Task: estimate the HSE06@PBE result for BiLi₂NbO₆ (space group R3̄) (-1% biaxial strain in the (11-20) plane).
Answer: computed minimum direct energy gap 3.380 eV

Task: estimate the DFT (PBEsol) result for NiSi2 (space group Fm-3m) (+3.6% shear strain between [001] and [110]).
Answer: density of states within about 0.2 eV of the Fermi energy 0.301 states/eV per atom, Fermi velocity averaged over the Fermi surface 6.395 10⁵ m/s, E_strain 3.931 meV atom⁻¹ and σ_shear 2.801 GPa

Q: What does DFT (PBEsol) give for RuSTe (space group Cm) (-2% biaxial strain in the (001) plane)?
A: The volume per atom is 19 Å³ per atom.

Task: estimate the DFT (PBEsol) result for F₅Li₄Na (space group I4/mmm).
Answer: lowest Γ-point phonon frequency excluding acoustic modes (imaginary reported as negative) 106.4 cm^-1

Q: What does TPSS give for Cd₄S₂SeTe (space group Amm2) (remark: doubtful: it includes the strain energy of another functional's geometry)?
A: The heat of formation is -0.5 eV/atom.

Q: What does DFT (r2SCAN) give for Föppl-structure LiO (+1.5% biaxial strain in the (0001) plane, other dimensions held)?
A: The E_strain is 2.409 meV atom⁻¹ and the average in-plane normal stress (+ tensile, − compressive) is 3.405 GPa.

Task: estimate the HSE06@PBE result for Li₂O₆SbTa (space group R3) (at 9 GPa).
Answer: computed E_gap 5.1 eV

Task: estimate the DFT (PBE) result for S₃W (space group P4/nmm) (remark: doubtful: it relaxed to a cell whose proportions differ from the given one's by over 8%).
Answer: elastic constant C11 88.79 GPa, elastic constant C12 45.55 GPa, elastic constant C13 1.24 GPa, elastic constant C33 3.35 GPa and elastic constant C44 -0.82 GPa